DFT results

Sr3Sc3Sb4 (space group P2/m)
functional: DFT-r2SCAN
mass per unit volume: 4.71 g/cm³
energy relative to competing phases: 60 meV atom⁻¹
E_coh per atom: 3.84 eV atom⁻¹
density of states at the Fermi level: 0.34 per eV per atom